Calculations on BaCuAu [P63/mmc] with r²SCAN+rVV10 yield a formation energy of -0.43 eV/atom.
With r²SCAN+rVV10, we obtain for MgBi₂O₆ [P-31m, no. 162] a formation energy of -1.26 eV/atom.